According to DFT (r2SCAN), Hf2ZnN (space group P6_3/mmc, hexagonal) has a ΔH_f of -1.1 eV atom⁻¹.